Q: What does r2SCAN on HSE06 geometries give for the Sc-Mg pair (Sc_Si–Mg_Si) in 4H-silicon carbide in #186 (4H crystal, complex on hexagonal (h) and cubic (k) silicon sites, Q = 0, electron spin 3/2, roughly Cs geometry) (remark: such values missed their lab check; the ground state is unsure; not corrected for spin contamination; values under 150 MHz may be the supercell's)?
A: The zero-field splitting D (spin-spin part only) is -314 MHz and the size of the zero-field splitting E (spin-spin part only) is 86 MHz.